Computed values

compound & space group & case & observed & theory & remark & result \\
\hline
double perovskite MgLa2GeO6 & - & -3% biaxial strain parallel to (0001) & - & HSE & - & cell volume per atom 11 Å3/atom \\
InY2Pd3 & P4/mmm & - & - & PET-OMat-S (machine-learned potential) & without LO-TO splitting & maximum zone-center phonon frequency (no LO-TO splitting) 171 cm^-1 \\
VSSe & Cm & - & - & rev-vdW-DF2 & - & average DOS within approximately ±0.2 eV of the Fermi level 0.585 states/eV per atom; spin polarization near EF -35.09 %; largest local spin magnetic moment μ_spin 0.715 Bohr magnetons \\
Ta3VIr2 & Fmm2 & - & - & r²SCAN & - & calculated density 16.19 g/cm3; nearest-neighbor distance averaged over all atoms 2.659 Å; cell parameter a 5.240 Å; b lattice parameter 8.667 Å; unit-cell parameter c 8.839 Å; mean distance d_avg of the 10 nearest atoms from the Ir site 2.669 Å \\
lead metatantalate & P-31m & - & - & HSE & - & enthalpy of formation -2.6 eV/atom \\
PdMn & P4/mmm & - & PdMn (CuAuI type, P4/mmm): ordered moment 4.4 μB (for Mn, 298 K, neutron diffraction) & PBEsol+SOC & - & average DOS within approximately ±0.4 eV of the Fermi level 0.550 states/eV per atom; largest local spin magnetic moment μ_spin 3.635 Bohr magnetons; max. abs. orbital moment on a single atom 0.011 Bohr magnetons \\
CsNa2TaSe3O & Cm & P = 1 GPa & - & evGW0@r2SCAN & - & calculated smallest direct gap 4.800 eV \\
vanadia & C2/c & using the Ta2O5 cell parameters & unstrained V2O5 (Pmmn): band gap 2.34 eV & LMBJ & - & calculated energy gap 2.0 eV \\
Cs2MnCl5Br & I4mm & spins parallel & - & r²SCAN & - & cell volume per atom 30 Å3/atom \\
KLiCdO2 & C2/m & - & - & r²SCAN & - & calculated smallest direct gap 1.723 eV \\
ordered GaSb0.25As0.75 & Cm & - & - & r²SCAN & - & shortest Ga–neighbor distance in the first coordination shell 2.444 Å; longest center-to-vertex distance in the Ga coordination polyhedron 2.612 Å \\
PtPdSi4 & R-3m & - & - & HSE03 & - & average DOS within approximately ±0.2 eV of the Fermi level 0.275 states/eV per atom \\